Simulation summary

Formula & Case & Method & Average distance from hafnium to the coordinated carboxyl oxygen [Å] & ⟨r(Hf–O$_{OH}$)⟩ [Å] & Average Hf–OH₂ bond length [Å] & Number of solute–outer water hydrogen bonds with the solute as donor & Number of hydrogen bonds accepted from outer-sphere water molecules \\
\hline
[Hf(C$_7$H$_5$O$_2$)(OH)$_3$(H$_2$O)$_2$] (solvent: water) & pentagonal bipyramidal, singlet, ligand bound by 2 carboxyl O; ligand, in any protonation state: benzoate & B3LYP-D4/C-PCM with 12 explicit outer waters & 2.318 & 2.059 & 2.284 & 6 & 8 \\